GeBrF [Pnma] by r2SCAN+rVV10 -> magnetization M 0.00 μ_B/atom
Mn3FeGe2 [Amm2], (100) surface by DFT (r2SCAN) -> surface formation energy 1.15 J/m²